Calculated properties

compound & case & theory & remark & result \\
\hline
reaction of OH⁻ with Si(OSiH₃)₃-GeH₃ in water, breaking the Si–Ge bond (cluster model of native-oxide-covered SiGe) & 3 extra explicit H2O, [etchant] = 1 M, associative pathway & r²SCAN-D4/SMD//B3LYP-D4 & this method missed its lab check & free energy of the pre-reaction complex with respect to the isolated reactants at 25 °C 34.2 kJ mol⁻¹; Gibbs energy of activation Δ‡G for TS1 measured from the isolated reactants (formation of the Si-O bond, 25 °C) 41.9 kJ mol⁻¹; relative Gibbs energy of intermediate 1 (adduct, 25 °C, separated reactants = 0) 0.9 kJ mol⁻¹; ΔG‡(TS2) with respect to the separated reactants for Si–Ge bond scission at 25 °C 11.0 kJ mol⁻¹; Gibbs energy of the 2nd intermediate with respect to the infinitely separated reactants at 25 °C (bond ruptured, new group attached to the centre) -41.6 kJ mol⁻¹; ΔG(TS3, H transfer) vs. separated reactants at 25 °C -40.3 kJ mol⁻¹ \\
Si–O bond cleavage by aqueous OH⁻ at Si(OH)₂-O in the Si(OH)₂O(SiH₂O) ring (a cluster model of strained SiO₂) & 3 extra explicit H2O, [etchant] = 1 M, associative pathway & LC-ωPBE-D3(BJ)/SMD//B3LYP-D4 & this method missed its lab check & free energy of the pre-reaction complex with respect to the isolated reactants at 25 °C -24.7 kJ mol⁻¹; relative Gibbs energy of intermediate 1 (adduct, 25 °C, separated reactants = 0) 10.2 kJ mol⁻¹; G(TS2) − G(separated reactants) for H transfer at 25 °C 15.6 kJ mol⁻¹; second-intermediate free energy referenced to the free reactants (adduct, 25 °C) 13.9 kJ mol⁻¹; ΔG(separated reactants → adduct IM3) at 25 °C -49.0 kJ mol⁻¹; Gibbs free energy change at 25 °C on going from the separated reactants to transition state 4 (breaking of the Si-O bond) -44.4 kJ mol⁻¹ \\
Si–Br bond cleavage by F⁻ in Si(SiH₃)₃–Br (a cluster model of halogen-etched silicon) in aqueous solution & 3 extra explicit H2O, [etchant] = 1 M, associative pathway & DLPNO-CCSD(T)/CBS//B3LYP-D4 plus ωB97M-V/SMD solvation & this method missed its lab check & free energy of the pre-reaction complex with respect to the isolated reactants at 25 °C 60.4 kJ mol⁻¹; free energy of the adduct intermediate relative to the isolated reactants at 25 °C -29.0 kJ mol⁻¹; relative free energy of the product complex (PC) at 25 °C, with the sum of the isolated reactants set to zero -34.8 kJ mol⁻¹ \\
cleavage of the Si–O bond by H₃PO₄ in water for the Si(OSiH₃)₂(OH)-OH cluster model of SiO₂ & 3 extra explicit H2O, [etchant] = 1 M, associative pathway & r²SCAN-D4/SMD//B3LYP-D4 & this method missed its lab check & free energy of the pre-reaction complex with respect to the isolated reactants at 25 °C 7.8 kJ mol⁻¹; Gibbs energy of activation Δ‡G for TS1 measured from the isolated reactants (formation of the Si-O bond, 25 °C) 46.4 kJ mol⁻¹; relative Gibbs energy of intermediate 1 (adduct, 25 °C, separated reactants = 0) 37.1 kJ mol⁻¹; second-intermediate free energy referenced to the free reactants (adduct, 25 °C) 56.0 kJ mol⁻¹; ΔG(TS3, Si–O cleavage) vs. separated reactants at 25 °C 60.7 kJ mol⁻¹; relative free energy of the product complex (PC) at 25 °C, with the sum of the isolated reactants set to zero 11.7 kJ mol⁻¹ \\